the aqueous equilibrium [Fe(C2H8N2)(H2O)4]²⁺ + C2H8N2 ⇌ [Fe(C2H8N2)2(H2O)2]²⁺ + 2 H2O, ligand, in any protonation state: ethylenediamine
functional: PBE0-D3(BJ)/SMD//B3LYP-D4 with 12 explicit outer waters
remark: the same calculation in ωB97M-V/SMD missed its lab check; the method's mean absolute error on like measurements is 3.3 log units; a structure keeps a stray imaginary mode
log₁₀ K_bind (25 °C): 7.9

α-Al2O3, complex formed by gallium at the aluminum position and nitrogen at the oxygen position (GaAl–NO), charge state +2, C1 symmetry
functional: r²SCAN
N–O bond length at the defect: 1.478 angstrom
total spin magnetic moment: 1 μB

rutile (TiO2), iron at the titanium position (FeTi)
functional: HSE
nearest-neighbor Fe-O distance (charge state +3): 1.74 angstrom
Fe off-site displacement, q = +3: 0.24 angstrom
nearest-neighbor Fe-O distance (charge state 0): 1.87 angstrom
Fe off-site displacement, q = 0: 0.00 angstrom
nearest-neighbor Fe-O distance (charge state -1): 2.01 angstrom
Fe off-site displacement, q = -1: 0.00 angstrom

SiO2 (amorphous, dried, strained and exposed Si, free OH: 1.4/nm²), C atom (bonded to H, 2 C and Ru; one of 9 alike) of intact adsorbed (benzene)(1,3-cyclohexadiene)ruthenium, surface coverage 0.69 nm⁻²
functional: r2SCAN on r2SCAN+rVV10 geometries
remark: one small patch, and a learned potential made the glass; the surface is metastable, as it has a lower form
ground-state QTAIM charge of C: -0.09 e
Bader charge of C with the core hole (hole charge included): -1.23 e
ΔN_Bader of the adsorbate (core-hole state minus ground state, overestimates charge transfer): 0.10
max–min spread in initial-state C 1s chemical shifts among like atoms: 1.08 eV

amorphous indium gallium oxide with an atomic In:Ga ratio of 1:2, O atom (bonded to 1 In and 2 Ga; 2.57 Å from the defect) at interstitial H (charge -1; as H on metal; nearest metals In at 1.8 Å, In at 2.0 Å, Ga at 2.7 Å, Ga at 2.9 Å and Ga at 3.0 Å)
functional: LAK on r2SCAN geometries
remark: such values missed their lab check; a learned potential made the glass; usually not the lowest form at this charge; the sign means little, as η is near 1
electric quadrupole coupling constant C_Q of the O-17 nucleus: -5.02 MHz

Hf1 O4 Zr1 (space group Pc, no. 7), complex formed by carbon at the oxygen position and lanthanum at the hafnium position (CO–LaHf), polar orthorhombic phase, Hf and Zr in alternate (001) planes, charge 0, spin 1/2, on the O site with 2 Hf and 2 Zr at a mean 2.19 Å, about C1 symmetry, nucleus: Hf with 6 O at 2.00 to 2.30 Å and 1 C at 2.17 Å, 2.17 Å from the atom with the most spin
functional: HSE
remark: this charge is never the stable one
Voronoi spin population of the atom: 0.020 electrons
site-projected net spin of p character (PAW sphere): 0.001 electrons
integrated d spin density inside the atomic PAW sphere: 0.018 electrons

Ge(001)-(2×1), bare except at the reaction site, reaction Cl* + H* → HCl(g) (recombinative desorption) at facing atoms of two dimer rows (Ge-Cl and Ge-H), 2.56 nm² surface cell
functional: transition-state theory on rev-vdW-DF2//r2SCAN+rVV10
remark: r2SCAN+rVV10 missed its lab check on barriers; the products lie above the transition state
log₁₀ of the first-order rate constant for barrier crossing at 300 °C, in s⁻¹: 4.2
log₁₀ of the first-order rate constant for barrier crossing at 400 °C, in s⁻¹: 5.6
log₁₀ of the first-order rate constant for barrier crossing at 500 °C, in s⁻¹: 6.6

Si(100)-(2×1), with one H on each dimer atom, after adding 2.5 HCl per nm², one impact of a neutral 25 eV Ar atom, incident along the normal, on a line that passes 0.89 Å from H 0.8 Å below the top and 0.40 Å from Si 2.1 Å below the top, slab at 0 K
functional: r2SCAN molecular dynamics
remark: not checked against measurements; a longer run might end differently; one trajectory, not a mean
number of slab bonds broken and not re-formed between the remaining atoms after relaxation: 7
N_new, new bonds in the slab between remaining atoms after relaxing: 7

hydroxylated β-Ga2O3(010), with 5.8 terminal OH and 5.8 bridging OH per nm², surface Ga atom (bonded to 4 O, and to S of the adsorbate; 1.9 Å below the adsorbate-free surface's top heavy atom) beside the adsorbed product of the step OH* + H2S → SH* + H2O, coverage 0.73 per nm²
functional: HSE06 ΔSCF on r2SCAN+rVV10 geometries
remark: its lab check passed, but had no case like this; its calibration, in a metal, may not carry over; the product may have lower forms
Ga 2p3/2 core-level binding energy (CLBE, from the surface's pre-adsorption vacuum level, aligned to one measured peak): 1122.71 eV

w-AlN, complex formed by yttrium at the aluminum position and zirconium at the aluminum position (YAl–ZrAl), charge 0, spin 1/2, about Cs symmetry, nucleus: Zr with 5 N at 2.05 to 2.72 Å, part of the defect and with the most spin
functional: PBEsol on HSE06 geometries
Voronoi spin population of the atom: 0.446 electrons

4H-SiC, complex formed by a native carbon interstitial and oxygen in an interstitial position (C(i)–O(i)), 4H polytype, charge -2, C1 symmetry, local vibrational mode: the 4th highest of 4 found about its light atoms, in a phonon gap
functional: r²SCAN
modal kinetic energy fraction (one C at 1.47 Å from the defect C): 0.18
fraction of the mode's kinetic energy on a Si atom 1.87 Å from the defect's O atom: 0.16
fraction of the mode's kinetic energy on a Si atom 1.87 Å from the defect's C atom: 0.11
kinetic energy distribution (KED) fraction for one carbon atom in the vicinity of the defect: 0.10
proportion of the vibrational mode's kinetic energy localised on the carbon of the defect: 0.08
proportion of the vibrational mode's kinetic energy localised on the oxygen of the defect: 0.04

Ga1 In1 O4 Zn1 (space group R3m, no. 160), lithium in an interstitial position (Li(i)), ordered approximant, net defect charge +1 e, 1×10²⁶ defects/m³, e-ph scattering omitted
functional: PBEsol (partly with r2SCAN force constants) + T-matrix and Boltzmann transport
remark: the same calculation in r2SCAN missed its lab check on dopants that give free carriers; the defect's scattering is probably a little low; the real, disordered material conducts heat much less well
average rate of phonon scattering by defects at 0.5 THz: 0.016 ns⁻¹
average rate of phonon scattering by defects at 1 THz: 0.26 ns⁻¹
average rate of phonon scattering by defects at 1.5 THz: 1.7 ns⁻¹

N vacancy with added OH near the interface of Si3N4 on the polar faces of GaN, 1.4 Å from the Si3N4/Ga-face GaN(0001) interface (interface 1), on the GaN side
functional: HISS
remark: one site in one model; the passivant doesn't stay bonded at the defect; includes a wider rearrangement of the stack; the same calculation in HSE06 missed its lab check
+2/0 trap level above the GaN valence band edge: 2.32 eV

bare Ir(111) surface, ordered monolayer of the phosphonic acid C11H25O4P (R-PO(OH)2 → RPO3H* + ½ H2, R = 11-hydroxyundecyl), 3.93 molecules/nm², 1 per cell
functional: r2SCAN+rVV10 on rev-vdW-DF2 geometries
remark: not checked against measurements; a thicker slab probably binds a little more strongly
grafting energy per molecule from the vapour onto the ungrafted surface (favourable when negative): -2.48 eV

amorphous TiSi2O6, one Cl2 molecule, at one cell's bottleneck, in a ring of 2 Ti, 4 Si and 6 O atoms, centred 2.27 Å from the nearest atom of the undisturbed glass, closest contact Cl to O 2.69 Å
functional: transition-state theory on r2SCAN+rVV10
remark: not checked against measurements; a learned potential made the glass; bonds of the glass change; may hold only below about 10^3 Pa; for the intact gas, which may also react with the glass; uncertain by an order of magnitude or more; a real film may be far more permeable
log10 permeability coefficient (mol m⁻¹ s⁻¹ Pa⁻¹) for that cell at 25 °C, dilute gas: -41.1

CH2CCH(CH2)O_ads on rhodium (100)
functional: rev-vdW-DF2
q_ads (Bader): -0.76 e
adsorption-induced work function change at a coverage of one adsorbate per 1.16 nm²: -0.54 eV
highest unscaled harmonic adsorbate frequency ω_max: 3021 cm⁻¹